DFT results

We ran DFT-r2SCAN on SrTlO₆I [P312] (under uniaxial strain of -3% in the [11̄00] direction) and found that its ΔE vs. the undeformed cell is 4.503 meV atom⁻¹ and its longitudinal stress in uniaxial tension (+) or compression (−) is -3.014 GPa.

We ran DFT-HSE06 on chalcopyrite CuAlS₂ (under biaxial strain of +1% in the (110) plane) and found that its computed band gap is 3.1 eV. In the lab, unstrained CuAlS2 (chalcopyrite, I-42d) shows a band gap of 3.5 eV.